Relaxed structures from a DFT study of these cases:
- an As vacancy with added O near the interface of Al2O3 on As-terminated In0.5Ga0.5As(001)
- an As vacancy near the interface of Al2O3 on As-terminated In0.5Ga0.5As(001)

They can include metastable forms and reference structures, such as a clean host or a free molecule. Learned potentials proposed many of the starting structures, and made any amorphous part.

A periodic cell (Al58As55Ga24H4In24O82, charge +1), relaxed in r2SCAN:
247
Lattice="11.849 0 0 0 11.7451 0 -0.5169 -0.4714 31.2563" pbc="T T T"
As 0.934 0.728 0.226
As 7.957 2.062 0.232
As 4.143 4.72 0.212
As 8.122 7.743 0.258
As 10.654 4.842 0.423
H 5.255 5.74 0.403
As 0.677 6.509 0.523
As 3.47 9.344 0.626
As 9.607 9.701 0.649
In 11.812 2.753 1.574
In 5.794 8.726 1.568
Ga 2.655 11.46 1.609
In 5.732 2.938 1.698
Ga 8.531 0.004 1.763
Ga 2.634 5.716 1.925
Ga 9.011 5.946 1.879
In 11.693 8.617 1.914
As 4.109 1.302 3.034
As 10.094 1.388 3.132
As 7.395 4.418 3.134
As 4.194 7.197 3.207
As 7.26 10.172 3.232
As 1.424 4.112 3.32
As 1.408 10.138 3.33
As 10.137 7.289 3.544
Ga 8.701 2.833 4.603
Ga 2.853 2.723 4.705
In 5.725 5.722 4.719
Ga 2.819 8.642 4.706
In 11.602 11.628 4.699
In 5.664 11.665 4.666
In 11.727 5.645 4.802
Ga 8.657 8.757 4.802
As 7.333 1.363 6.112
As 1.428 1.3 6.18
As 4.177 4.206 6.198
As 10.031 4.232 6.197
As 1.465 7.184 6.201
As 7.293 7.229 6.206
As 4.141 10.15 6.184
As 10.05 10.189 6.239
Ga 8.681 -0.079 7.639
Ga 2.802 5.699 7.639
Ga 8.681 5.753 7.643
In 11.679 8.661 7.645
In 5.775 2.773 7.676
In 11.676 2.787 7.652
In 5.726 8.7 7.699
Ga 2.775 11.582 7.664
As 4.161 1.302 9.143
As 10.052 1.343 9.133
As 1.418 4.278 9.128
As 7.331 4.289 9.146
As 4.136 7.165 9.128
As 10.057 7.211 9.126
As 1.421 10.117 9.149
As 7.351 10.188 9.136
In 11.666 -0.129 10.579
Ga 2.788 2.794 10.566
Ga 8.706 2.828 10.59
In 5.702 5.717 10.636
In 11.639 5.731 10.598
Ga 2.773 8.605 10.596
Ga 8.714 8.714 10.597
In 5.778 -0.124 10.651
As 1.395 1.379 12.038
As 7.321 7.225 12.041
As 4.196 10.048 12.031
As 7.353 1.415 12.127
As 4.123 4.207 12.127
As 10.083 4.227 12.094
As 1.367 7.176 12.11
As 10.104 10.176 12.099
Ga 2.812 -0.161 13.326
Ga 8.668 5.729 13.447
Ga 8.799 -0.013 13.538
In -0.154 2.813 13.628
Ga 2.669 5.617 13.553
In 5.776 8.639 13.62
In -0.17 8.703 13.607
In 5.736 2.808 13.691
As 4.061 1.161 14.948
As 4.024 7.097 14.94
As 9.985 7.166 14.93
As 1.527 10.277 14.932
As 7.448 10.268 14.922
As 7.35 4.396 15.083
As 10.189 1.368 15.221
As 1.385 4.173 15.262
Ga 2.914 8.794 16.333
Ga 8.843 8.83 16.362
In 5.682 11.491 16.433
Ga 8.733 2.947 16.53
In 5.52 5.673 16.538
In 11.537 5.791 16.514
Ga 2.669 2.331 16.616
In 0.052 -0.148 16.669
As 6.621 7.933 17.501
As 0.809 7.969 17.543
H 8.453 0.336 17.749
As 4.543 3.461 17.735
O 1.663 1.086 17.835
As 7.337 1.362 17.784
As 4.728 9.521 17.903
As 10.774 9.539 18.009
As 9.967 4.546 18.248
H 1.147 7.68 18.991
Al 2.997 3.991 19.374
O 9.613 -0.23 19.722
Al 1.523 1.079 19.651
O 1.393 4.695 19.722
O -0.042 1.993 19.773
Al -0.175 3.776 19.831
O 6.857 5.898 19.809
Al 6.912 7.855 19.898
Al 8.609 5.714 19.958
O 4.555 0.341 20.182
Al 7.452 1.75 20.214
O 2.727 2.383 20.218
O 6.956 9.63 20.156
Al 10.423 1.081 20.447
O 8.765 7.489 20.363
O 9.126 2.345 20.505
O 3.799 5.179 20.52
Al 8.342 10.685 20.503
Al 4.43 1.956 20.642
Al 5.647 10.835 20.602
O 6.056 2.772 20.679
O 1.118 -0.175 20.85
Al 5.449 5.767 20.856
O 7.139 0.169 20.971
Al 2.117 5.86 21.01
O 5.441 7.538 21.061
O 2.626 7.537 21.361
O 11.167 3.844 21.572
O 8.742 4.974 21.587
O 0.368 6.417 21.57
Al 9.857 8.242 21.606
O -0.3 8.928 21.724
O 9.138 9.865 21.848
Al 9.32 3.334 21.997
Al 4.125 8.355 21.974
O 4.742 10.07 21.988
Al 0.673 10.475 22.136
O 10.589 0.805 22.213
Al 1.074 7.911 22.318
O 4.284 2.703 22.366
Al 6.107 3.326 22.414
O 6.213 5.135 22.372
O 1.97 4.802 22.49
O 7.762 2.583 22.611
Al 0.161 5.021 22.601
Al 2.721 3.31 22.931
Al 7.901 5.915 22.895
O 1.942 9.478 22.908
O 9.296 7.173 22.951
Al 9.754 10.804 23.202
Al 11.412 1.912 23.317
O 1.257 2.452 23.351
Al 4.796 11.005 23.552
O 5.88 0.786 23.687
O 10.081 3.045 23.661
O 4.087 7.75 23.678
O -0.39 10.751 23.698
O 8.496 0.031 23.951
Al 7.482 1.478 23.958
O 1.207 7.397 24.033
O 3.537 0.54 24.116
O 7.083 7.113 24.163
O 6.037 3.179 24.256
O 11.443 5.209 24.295
O 6.148 10.06 24.35
O 8.275 4.879 24.367
Al 4.644 1.936 24.473
Al 2.563 8.636 24.504
O 9.086 9.457 24.495
Al 8.815 7.729 24.583
O 3.259 3.323 24.665
Al 5.388 7.213 24.741
O 3.773 9.991 24.808
Al 9.937 4.349 24.89
Al 7.74 10.47 24.939
O -0.078 1.398 24.993
Al 6.645 4.617 25.084
Al -0.14 -0.313 25.316
Al 1.477 2.356 25.262
O 5.11 5.516 25.257
Al 0.791 6.189 25.267
Al 3.024 -0.297 25.661
O 7.897 1.669 25.754
Al 3.605 4.658 25.839
O 2.429 5.897 25.893
O 9.577 6.966 25.917
O 1.35 10.735 25.878
Al 5.339 9.861 25.967
O 2.463 1.29 26.294
O 4.959 1.948 26.27
O 0.949 3.636 26.28
O 5.337 8.105 26.282
O 2.239 8.443 26.274
O 10.304 0.004 26.418
O 9.847 3.472 26.418
Al 9.55 1.663 26.538
O 7.14 10.248 26.57
O 6.8 4.078 26.729
Al 6.576 2.31 26.764
O 0.285 6.745 26.868
O 4.42 11.099 26.863
Al 10.562 7.555 27.239
O 11.147 9.249 27.238
Al 1.139 9.553 27.306
Al 2.127 6.985 27.445
O 3.52 3.858 27.452
Al 3.503 2.036 27.551
Al 10.639 10.828 27.949
Al 1.087 3.643 28.006
Al 5.202 7.612 28.015
O 3.828 6.511 28.195
Al 7.719 9.995 28.237
O 9.396 1.908 28.314
Al 9.688 3.692 28.271
Al 6.75 4.839 28.329
O 8.444 8.435 28.325
O 0.48 11.136 28.336
O 6.922 2.012 28.426
O 6.587 6.577 28.405
O 1.871 2.128 28.634
O 1.781 8.447 28.625
Al 4.763 11.203 28.634
O 11.337 4.083 28.706
O 8.46 4.896 28.739
O 1.666 5.292 28.697
O 9.07 11.096 28.702
O 10.347 6.736 28.826
O 4.705 9.144 28.765
O 4.474 1.325 28.894
Al 3.613 4.893 28.978
O 6.565 11.148 28.984
Al 8.445 6.842 29.09
Al 8.02 0.784 29.19
O 5.429 4.087 29.21
O 2.985 11.031 29.174
Al 1.559 0.446 29.346
Al -0.101 5.71 29.381
Al 3.061 9.267 29.569
Al 5.686 2.345 29.701
H 9.525 9.44 30.48

A periodic cell (Al58As55Ga24H4In24O82, charge -1), relaxed in r2SCAN:
247
Lattice="11.849 0 0 0 11.7451 0 -0.5169 -0.4714 31.2563" pbc="T T T"
As 0.905 0.739 0.237
As 7.936 2.09 0.203
As 4.151 4.741 0.235
As 8.126 7.776 0.267
As 10.676 4.895 0.417
H 5.252 5.777 0.394
As 0.7 6.553 0.484
As 9.614 9.741 0.629
As 3.458 9.381 0.663
In 11.819 2.795 1.549
In 5.802 8.762 1.548
Ga 2.654 11.512 1.606
Ga 8.528 0.053 1.721
In 5.75 2.983 1.666
Ga 2.638 5.766 1.907
Ga 9.027 5.991 1.873
In 11.721 8.663 1.866
As 4.126 1.357 3.012
As 10.092 1.435 3.1
As 7.409 4.459 3.114
As 4.204 7.24 3.191
As 7.268 10.223 3.202
As 1.432 4.159 3.296
As 1.408 10.182 3.317
As 10.166 7.349 3.516
In 5.679 -0.027 4.634
Ga 8.714 2.881 4.575
In 11.601 -0.062 4.663
Ga 2.872 2.782 4.672
In 5.744 5.771 4.69
Ga 2.833 8.694 4.68
In 11.744 5.697 4.773
Ga 8.675 8.813 4.762
As 1.437 1.36 6.126
As 7.346 1.416 6.081
As 4.154 10.209 6.148
As 4.196 4.263 6.167
As 10.048 4.284 6.16
As 1.482 7.237 6.171
As 7.313 7.287 6.163
As 10.058 10.244 6.205
Ga 2.786 -0.088 7.611
Ga 8.693 -0.025 7.608
In 5.797 2.835 7.644
In 11.699 2.841 7.612
Ga 2.83 5.765 7.607
Ga 8.703 5.814 7.598
In 11.696 8.721 7.607
In 5.749 8.762 7.653
As 4.168 1.37 9.089
As 10.077 1.395 9.084
As 1.446 4.333 9.074
As 7.361 4.355 9.096
As 4.162 7.242 9.086
As 10.074 7.267 9.076
As 1.434 10.205 9.084
As 7.361 10.248 9.098
Ga 2.82 2.871 10.532
Ga 8.74 2.888 10.537
In 11.668 5.783 10.537
Ga 2.801 8.723 10.53
In -0.166 -0.071 10.553
In 5.776 -0.054 10.601
In 5.737 5.788 10.587
Ga 8.732 8.77 10.554
As 1.426 1.444 11.988
As 7.353 1.491 12.038
As 10.14 4.264 12.03
As 1.384 7.297 11.979
As 7.352 7.284 11.994
As 4.2 10.15 12.002
As 10.109 10.229 12.049
As 4.162 4.291 12.071
Ga 2.819 -0.061 13.342
Ga 2.717 5.807 13.407
Ga 8.719 5.756 13.373
Ga 8.774 0.058 13.455
In -0.114 2.84 13.605
In -0.157 8.741 13.551
In 5.801 8.727 13.559
In 5.782 2.879 13.65
As 4.08 1.305 14.945
As 4.078 7.197 14.878
As 10.002 7.189 14.862
As 1.507 10.311 14.872
As 7.442 10.34 14.867
As 1.418 4.441 15.043
As 7.402 4.477 15.019
As 10.143 1.391 15.103
Ga 3.08 3.115 16.326
Ga 8.809 8.833 16.295
Ga 2.93 8.862 16.288
In 5.707 -0.146 16.413
Ga 8.741 2.984 16.5
In 11.534 5.845 16.519
In 5.661 5.871 16.508
In -0.145 11.484 16.558
As 0.808 8.009 17.501
As 6.679 8.047 17.544
H 8.496 0.339 17.711
As 4.873 3.765 17.744
As 7.388 1.382 17.767
As 10.655 9.464 17.912
As 4.75 9.607 17.872
O 2.103 2.662 17.998
As 10.05 4.517 18.246
Al 1.001 1.374 18.257
H 1.11 7.736 18.958
Al 2.95 3.801 19.269
O 0.008 1.878 19.624
O 1.417 4.641 19.738
O 9.639 -0.279 19.77
O 6.94 5.871 19.827
Al -0.116 3.667 19.866
Al 8.693 5.663 20.011
Al 6.959 7.8 19.965
O 4.58 0.311 20.218
Al 7.539 1.748 20.211
O 6.965 9.579 20.227
O 9.119 2.427 20.407
O 3.853 5.184 20.444
Al 10.943 0.572 20.51
O 8.781 7.459 20.469
Al 8.35 10.655 20.518
Al 5.658 10.8 20.649
O 2.958 2.66 20.686
O 6.109 2.745 20.717
Al 4.534 1.888 20.797
Al 5.49 5.679 20.828
O 7.156 0.149 20.95
Al 2.205 5.766 20.996
O 5.492 7.459 21.111
O 0.39 11.296 21.09
O 2.635 7.479 21.414
O 11.309 3.622 21.626
O 8.885 4.873 21.606
O 0.428 6.252 21.59
Al 9.706 8.219 21.836
Al 9.384 3.14 21.981
Al 4.159 8.257 22.014
O 11.42 8.647 21.987
O 9.112 9.918 21.962
O 4.727 10.002 22.015
O 10.397 0.956 22.255
O 6.289 5.046 22.362
Al 1.065 7.715 22.398
Al 0.441 10.197 22.374
Al 2.766 3.113 22.5
Al 6.212 3.239 22.49
O 2.104 4.729 22.498
O 4.486 2.522 22.579
Al 0.299 4.86 22.627
O 7.816 2.423 22.662
Al 7.955 5.702 22.878
O 1.831 9.355 23.021
Al 9.737 11.186 23.025
O 9.029 7.127 23.077
O 1.328 2.391 23.233
Al -0.379 1.981 23.271
Al 4.786 10.927 23.602
O 10.118 3.03 23.707
O 4.067 7.683 23.729
O 5.897 0.674 23.834
O 11.254 10.718 23.785
O 8.452 -0.101 24.08
O 3.526 0.467 24.128
Al 7.475 1.407 24.071
O 1.252 7.232 24.11
O -0.34 5.114 24.294
Al 4.623 1.921 24.441
O 6.152 3.147 24.359
O 8.333 4.754 24.351
O 6.098 9.896 24.371
O 6.949 6.712 24.545
Al 2.527 8.546 24.549
O 3.222 3.214 24.65
Al 8.65 7.438 24.816
O 3.722 9.924 24.844
O 0.021 1.383 24.913
Al 9.973 4.333 24.93
Al 5.233 7.081 24.893
O 8.905 9.11 24.923
Al 7.695 10.281 24.988
Al 6.655 4.751 25.083
Al 1.591 2.351 25.151
Al -0.163 -0.283 25.325
O 4.974 5.38 25.317
Al 0.831 6.015 25.337
Al 2.974 -0.344 25.663
O 7.917 1.649 25.822
Al 3.517 4.511 25.838
O 1.29 10.689 25.893
O 2.469 5.863 25.996
O 9.615 6.596 25.993
Al 5.267 9.807 25.999
O 1.014 3.636 26.219
O 2.428 1.239 26.3
O 4.926 1.942 26.283
O 2.2 8.403 26.319
O 5.228 8.056 26.376
O 10.348 0.056 26.468
O 9.88 3.438 26.463
Al 9.532 1.662 26.605
O 6.991 10.267 26.618
Al 6.551 2.381 26.69
O 6.826 4.143 26.734
O 0.3 6.643 26.932
O 4.339 11.05 26.898
Al 10.57 7.444 27.216
O 11.102 9.163 27.235
Al 1.09 9.502 27.317
Al 3.487 1.966 27.536
O 3.453 3.786 27.505
Al 2.14 6.952 27.485
Al 10.591 10.758 27.926
Al 1.105 3.602 27.966
Al 5.175 7.594 28.107
Al 7.645 9.988 28.236
Al 9.68 3.696 28.289
Al 6.74 4.829 28.348
O 3.808 6.499 28.306
O 8.371 8.426 28.335
O 9.364 1.916 28.381
O 6.879 2.01 28.366
O 0.425 11.042 28.376
O 6.565 6.562 28.478
O 1.807 2.064 28.625
O 11.346 4.069 28.681
O 1.672 5.236 28.732
O 1.747 8.411 28.663
O 9.017 11.085 28.657
Al 4.723 11.176 28.656
O 8.447 4.888 28.789
O 10.327 6.728 28.848
O 4.677 9.134 28.842
O 4.433 1.291 28.918
Al 3.589 4.85 28.992
O 6.525 11.148 29.038
Al 7.977 0.789 29.146
Al 8.428 6.835 29.098
O 5.407 4.066 29.214
O 2.938 11.01 29.206
Al 1.502 0.404 29.33
Al -0.086 5.699 29.329
Al 5.671 2.319 29.647
Al 3.014 9.253 29.595
H 9.504 9.466 30.45

A periodic cell (Al58As55Ga24H4In24O82, charge -1), relaxed in r2SCAN:
247
Lattice="11.849 0 0 0 11.7451 0 -0.5169 -0.4714 31.2563" pbc="T T T"
As 0.908 0.729 0.227
As 7.973 2.038 0.184
As 4.187 4.77 0.252
As 8.125 7.769 0.254
H 5.297 5.802 0.373
As 10.732 4.964 0.457
As 0.76 6.624 0.534
As 3.469 9.38 0.648
As 9.621 9.727 0.625
In 0 2.812 1.543
In 5.813 8.778 1.555
Ga 2.674 11.52 1.598
Ga 8.555 0.053 1.73
In 5.786 3.004 1.678
Ga 2.688 5.802 1.939
Ga 9.04 6.031 1.891
In 11.723 8.711 1.913
As 4.144 1.38 3.01
As 10.12 1.457 3.103
As 7.44 4.485 3.124
As 4.236 7.277 3.224
As 7.281 10.244 3.208
As 1.457 4.186 3.296
As 1.438 10.223 3.338
As 10.174 7.378 3.542
In 5.699 0.008 4.644
Ga 8.744 2.909 4.591
In 11.635 -0.013 4.693
Ga 2.894 2.817 4.684
In 5.779 5.803 4.717
Ga 2.856 8.735 4.71
In -0.08 5.724 4.784
Ga 8.69 8.855 4.788
As 7.359 1.459 6.093
As 1.459 1.421 6.158
As 4.209 4.304 6.182
As 10.065 4.327 6.177
As 1.492 7.278 6.185
As 7.33 7.335 6.191
As 4.175 10.258 6.171
As 10.075 10.294 6.223
Ga 2.813 -0.027 7.64
Ga 8.71 0.03 7.633
Ga 2.841 5.813 7.63
Ga 8.725 5.865 7.626
In 11.71 8.769 7.63
In 5.808 2.878 7.666
In 11.71 2.899 7.651
In 5.769 8.817 7.687
As 4.194 1.422 9.134
As 10.078 1.457 9.116
As 1.452 4.398 9.113
As 7.367 4.41 9.109
As 4.163 7.304 9.102
As 10.088 7.328 9.109
As 1.44 10.276 9.093
As 7.376 10.314 9.131
Ga 2.812 8.808 10.54
In -0.154 -0.005 10.582
Ga 2.817 2.919 10.568
Ga 8.728 2.952 10.575
In -0.167 5.86 10.591
In 5.746 5.852 10.595
Ga 8.756 8.85 10.596
In 5.814 0.015 10.67
As 1.428 1.494 12.035
As 1.372 7.441 12.004
As 7.348 7.362 12.002
As 4.204 10.217 12.037
As 7.392 1.553 12.126
As 10.131 4.33 12.053
As 4.164 4.363 12.074
As 10.119 10.328 12.103
Ga 2.823 -0.015 13.408
Ga 8.701 5.832 13.382
Ga 2.727 5.926 13.357
Ga 8.878 0.182 13.6
In -0.185 2.848 13.639
In 5.829 8.816 13.592
In -0.135 8.896 13.639
In 5.743 2.935 13.684
As 9.958 7.33 14.847
As 1.341 4.591 14.899
As 4.098 7.258 14.875
As 7.449 10.448 14.917
As 4.007 1.401 15.001
As 7.401 4.52 15.011
As 1.518 10.438 15.035
As 10.332 1.36 15.33
Ga 2.817 3.249 16.29
Ga 2.951 8.891 16.313
Ga 8.842 8.96 16.345
In 5.663 -0.065 16.442
Ga 8.795 3.002 16.407
In 11.483 5.949 16.419
In 5.642 5.882 16.486
In 0.521 -0.238 17.318
As 6.695 8.059 17.518
As 4.77 3.73 17.617
As 0.819 8.009 17.554
H 8.451 0.406 17.731
As 7.37 1.478 17.758
O 1.658 3.076 17.847
As 4.789 9.632 17.905
As 10.698 9.488 18.016
As 10.037 4.517 18.132
Al 0.287 3.519 18.901
H 1.126 7.606 18.98
Al 2.905 3.788 19.132
O -0.016 1.934 19.723
O 1.425 4.656 19.728
O 9.629 -0.204 19.787
Al 1.47 0.87 19.801
O 6.95 5.803 19.78
Al 6.965 7.739 19.914
Al 8.71 5.621 19.994
O 2.742 2.207 20.137
Al 7.402 1.727 20.219
O 6.997 9.506 20.233
O 4.503 0.195 20.305
Al 10.371 1.205 20.405
O 8.803 7.403 20.422
O 9.052 2.401 20.473
O 3.825 4.966 20.49
Al 8.359 10.621 20.471
Al 5.639 10.693 20.593
Al 4.357 1.81 20.739
O 5.945 2.681 20.671
Al 5.462 5.594 20.748
O 7.12 0.093 20.881
Al 2.173 5.651 21.011
O 5.449 7.378 21.01
O 1.07 -0.225 21.104
O 2.638 7.356 21.389
O 8.797 4.892 21.628
O 0.353 6.25 21.591
Al 9.835 8.195 21.707
O -0.296 8.781 21.794
O 9.176 9.869 21.875
O 11.158 3.446 21.987
Al 4.152 8.175 21.969
O 4.756 9.898 21.998
Al 9.278 3.229 22.093
O 10.444 0.922 22.221
Al 0.674 10.302 22.247
O 6.211 5.015 22.313
Al 1.073 7.717 22.332
O 4.237 2.541 22.44
Al 6.052 3.219 22.418
O 1.957 4.623 22.513
O 7.683 2.423 22.553
Al 0.145 4.852 22.585
Al 7.846 5.828 22.872
Al 9.816 11.128 22.929
Al 2.686 3.16 23.033
O 9.235 7.092 22.999
O 1.936 9.305 22.955
Al 11.314 2.117 23.306
O 1.259 2.259 23.516
O 11.396 10.76 23.64
Al 4.809 10.869 23.553
O 5.893 0.664 23.715
O 4.081 7.614 23.691
O 9.807 2.939 23.896
O 8.497 -0.13 23.955
Al 7.505 1.358 23.962
O 3.549 0.405 24.131
O 1.228 7.226 24.056
O 7.02 6.999 24.179
O 6.012 3.087 24.26
O -0.395 5.054 24.307
O 8.184 4.833 24.363
O 6.152 9.926 24.358
Al 4.641 1.814 24.478
Al 2.566 8.486 24.504
O 3.281 3.221 24.724
Al 8.758 7.503 24.675
Al 5.362 7.115 24.78
O 9.038 9.164 24.847
O 3.761 9.862 24.818
Al 9.849 4.425 24.984
Al 7.774 10.286 24.956
O -0.312 1.416 25.092
Al 6.601 4.52 25.094
Al -0.229 -0.361 25.275
O 5.086 5.423 25.308
Al 0.805 6.007 25.271
Al 1.367 2.233 25.352
Al 2.983 11.321 25.645
O 7.935 1.59 25.73
O 1.265 10.657 25.837
Al 3.605 4.541 25.879
O 2.442 5.792 25.935
O 9.61 6.556 25.897
Al 5.329 9.779 25.973
O 2.422 1.168 26.303
O 4.963 1.822 26.283
O 5.317 8.016 26.318
O 2.206 8.359 26.274
O 10.248 -0.152 26.405
Al 9.672 1.626 26.396
O 0.939 3.556 26.351
O 9.823 3.478 26.473
O 7.065 10.231 26.589
Al 6.602 2.193 26.726
O 6.781 3.971 26.738
O 0.298 6.597 26.871
O 4.358 10.982 26.878
Al 10.563 7.356 27.193
O 11.11 9.069 27.235
Al 1.085 9.447 27.28
Al 2.11 6.902 27.441
Al 3.498 1.919 27.542
O 3.52 3.743 27.49
Al 10.584 10.667 27.898
Al 5.175 7.51 28.04
Al 1.053 3.532 28.075
O 9.426 1.788 28.24
O 3.792 6.416 28.225
Al 7.665 9.902 28.225
Al 9.659 3.585 28.267
Al 6.725 4.712 28.345
O 8.363 8.319 28.282
O 0.422 10.994 28.33
O 6.932 1.897 28.394
O 6.546 6.452 28.439
O 1.845 2.005 28.641
O 1.749 8.351 28.622
Al 4.737 11.095 28.639
O 9.046 10.963 28.703
O 11.3 3.957 28.776
O 8.425 4.775 28.792
O 1.642 5.146 28.775
O 10.308 6.617 28.813
O 4.668 9.037 28.797
O 4.459 1.214 28.901
Al 3.573 4.794 28.999
O 6.531 11.043 29.018
Al 8.074 0.707 29.123
Al 8.407 6.742 29.081
O 5.417 3.954 29.237
O 2.94 10.938 29.167
Al 1.506 0.328 29.318
Al -0.16 5.59 29.445
Al 3.016 9.18 29.563
Al 5.704 2.212 29.663
H 9.54 9.442 30.455

A periodic cell (Al58As55Ga24H4In24O82, charge -1), relaxed in r2SCAN:
247
Lattice="11.849 0 0 0 11.7451 0 -0.5169 -0.4714 31.2563" pbc="T T T"
As 7.923 2.086 0.168
As 0.91 0.754 0.265
As 4.181 4.777 0.252
H 5.296 5.81 0.309
As 8.149 7.814 0.258
As 10.835 5.05 0.441
As 0.854 6.728 0.52
As 9.659 9.773 0.61
As 3.497 9.426 0.664
In 0.053 2.869 1.536
In 5.85 8.821 1.548
Ga 2.709 11.566 1.607
Ga 8.582 0.102 1.714
In 5.806 3.041 1.684
Ga 2.73 5.856 1.948
Ga 9.086 6.08 1.864
In 11.766 8.768 1.919
As 4.188 1.411 3.014
As 10.158 1.51 3.075
As 7.495 4.523 3.097
As 4.297 7.316 3.217
As 7.333 10.279 3.196
As 1.509 4.229 3.294
As 1.488 10.266 3.346
As 10.228 7.406 3.528
In 5.763 0.045 4.641
Ga 8.798 2.951 4.577
In 11.683 0.042 4.673
Ga 2.951 2.853 4.678
In 5.852 5.846 4.701
Ga 2.919 8.773 4.703
In -0.02 5.766 4.786
Ga 8.749 8.887 4.773
As 1.525 1.45 6.141
As 7.433 1.491 6.081
As 4.29 4.335 6.157
As 10.133 4.352 6.165
As 1.57 7.31 6.177
As 7.405 7.364 6.179
As 4.249 10.286 6.161
As 10.147 10.324 6.197
Ga 2.888 0.002 7.622
Ga 8.793 0.056 7.615
In -0.062 2.926 7.637
Ga 2.933 5.842 7.611
Ga 8.806 5.894 7.614
In -0.059 8.808 7.613
In 5.89 2.918 7.651
In 5.849 8.846 7.675
As 4.279 1.451 9.104
As 10.178 1.464 9.1
As 1.545 4.422 9.078
As 7.463 4.431 9.098
As 4.267 7.316 9.091
As 10.179 7.353 9.086
As 1.531 10.299 9.078
As 7.473 10.331 9.107
Ga 2.915 2.954 10.537
Ga 2.908 8.822 10.514
In -0.057 0.007 10.584
In 5.912 0.043 10.625
Ga 8.844 2.971 10.551
In -0.063 5.883 10.558
In 5.865 5.881 10.6
Ga 8.854 8.869 10.579
As 1.532 1.53 12.006
As 4.263 4.387 12.049
As 10.252 4.351 12.025
As 1.473 7.449 11.974
As 7.491 7.372 12.008
As 4.322 10.23 11.984
As 7.506 1.563 12.079
As 10.233 10.311 12.1
Ga 2.932 -0.004 13.333
Ga 2.834 5.957 13.342
Ga 8.877 5.862 13.401
Ga 8.966 0.172 13.552
In -0.042 2.914 13.625
In 5.875 2.959 13.623
In -0.054 8.832 13.649
In 5.942 8.834 13.552
As 4.207 7.306 14.838
As 4.19 1.371 14.91
As 1.524 4.59 14.918
As 1.625 10.436 14.92
As 7.592 10.417 14.891
As 7.495 4.561 14.959
As 10.181 7.202 14.975
As 10.375 1.446 15.255
Ga 3.095 3.21 16.18
Ga 3.049 8.938 16.265
Ga 8.993 8.924 16.319
In 5.804 -0.087 16.392
Ga 8.82 3.067 16.416
In 5.761 5.946 16.451
In -0.03 5.855 16.672
In 0.352 -0.072 16.917
As 0.975 8.104 17.542
As 6.804 8.103 17.532
As 4.918 3.833 17.616
H 8.587 0.433 17.723
As 7.473 1.471 17.727
O 1.903 2.982 17.679
As 10.845 9.562 17.936
As 4.873 9.667 17.866
As 9.996 4.617 18.176
Al 1.503 1.659 18.752
Al 2.889 4.015 18.944
H 1.333 7.892 18.989
O 1.632 5.12 19.364
O -0.078 1.723 19.688
O 6.918 5.865 19.818
O 9.648 11.4 19.807
O 2.758 2.41 19.945
Al 10.704 3.101 19.893
Al 8.665 5.686 20.001
Al 6.926 7.786 19.952
O 4.528 0.294 20.227
Al 7.453 1.747 20.167
O 6.933 9.545 20.283
O 9.079 2.496 20.437
Al 11.084 0.272 20.514
O 3.901 5.001 20.543
O 8.757 7.448 20.474
Al 8.319 10.619 20.527
Al 4.338 1.93 20.572
O 5.997 2.712 20.635
Al 5.599 10.769 20.598
Al 5.474 5.641 20.811
O 7.132 0.14 20.879
Al 2.22 5.737 20.861
O 5.451 7.423 21.094
O 0.549 11.13 21.146
O 2.606 7.415 21.412
O 0.312 6.222 21.518
O 8.797 4.877 21.618
O 11.105 3.484 21.667
Al 9.684 8.167 21.84
Al 4.115 8.207 21.997
O 11.385 8.587 22.043
O 9.078 9.861 21.969
O 4.662 9.957 21.986
Al 9.203 3.179 22.111
O 10.424 0.801 22.218
O 4.23 2.547 22.357
Al 6.025 3.194 22.392
O 1.959 4.658 22.353
O 6.224 5 22.354
Al 1.024 7.603 22.376
Al 0.162 4.811 22.477
Al 0.433 10.086 22.466
O 7.661 2.375 22.579
Al 2.689 3.213 22.875
Al 7.844 5.715 22.888
Al 9.702 11.104 23.039
O 8.995 7.087 23.085
O 1.814 9.239 23.063
Al 11.352 1.949 23.235
O 1.218 2.379 23.315
Al 4.698 10.87 23.561
O 5.794 0.65 23.738
O 4.039 7.624 23.721
O 9.936 2.886 23.763
O 11.201 10.619 23.827
O 8.379 -0.148 24.042
Al 7.386 1.343 23.999
O 3.449 0.419 24.125
O 1.23 7.092 24.08
O 11.421 4.995 24.211
O 5.969 3.098 24.254
O 8.232 4.669 24.308
O 6.031 9.888 24.36
Al 4.558 1.83 24.456
O 6.909 6.676 24.481
Al 2.491 8.429 24.549
O 3.165 3.208 24.644
Al 8.61 7.403 24.809
O 3.655 9.867 24.839
O -0.127 1.322 24.918
Al 9.878 4.288 24.92
Al 5.208 7.038 24.874
O 8.843 9.074 24.941
Al 6.566 4.642 25.034
Al 7.631 10.243 24.985
Al 1.411 2.278 25.205
Al -0.252 -0.35 25.349
O 4.932 5.343 25.321
Al 0.762 5.879 25.29
Al 2.898 11.339 25.657
O 7.809 1.602 25.759
Al 3.494 4.478 25.882
O 1.217 10.656 25.923
O 2.401 5.783 25.987
O 9.55 6.502 25.966
Al 5.196 9.767 25.984
O 0.9 3.603 26.227
O 2.354 1.205 26.273
O 4.846 1.898 26.268
O 2.125 8.342 26.309
O 9.785 3.379 26.44
O 5.185 8.007 26.356
O 10.234 -0.036 26.461
Al 9.441 1.593 26.548
O 6.919 10.231 26.612
Al 6.475 2.293 26.703
O 6.747 4.055 26.697
O 0.235 6.561 26.859
O 4.274 11.019 26.882
Al 10.528 7.339 27.202
O 11.03 9.076 27.229
Al 1.014 9.44 27.318
O 3.375 3.724 27.509
Al 2.029 6.884 27.466
Al 3.39 1.908 27.551
Al 10.492 10.665 27.921
Al 0.998 3.554 27.984
Al 5.088 7.525 28.084
Al 7.557 9.917 28.234
O 9.268 1.837 28.328
Al 9.583 3.616 28.251
Al 6.661 4.763 28.319
O 3.714 6.429 28.277
O 8.288 8.356 28.304
O 6.795 1.915 28.359
O 0.315 10.977 28.386
O 6.48 6.494 28.468
O 1.718 1.998 28.597
Al 4.642 11.115 28.647
O 11.237 3.97 28.688
O 1.667 8.346 28.655
O 8.93 11.005 28.664
O 8.363 4.809 28.779
O 1.564 5.143 28.771
O 10.26 6.641 28.838
O 4.591 9.071 28.805
O 4.352 1.232 28.919
Al 3.488 4.798 29.008
O 6.438 11.074 29.042
Al 7.907 0.714 29.143
Al 8.36 6.778 29.092
O 5.336 3.988 29.179
O 2.842 10.944 29.152
Al 1.411 0.338 29.32
Al -0.243 5.561 29.48
Al 5.6 2.256 29.65
Al 2.937 9.194 29.577
H 9.59 9.462 30.438
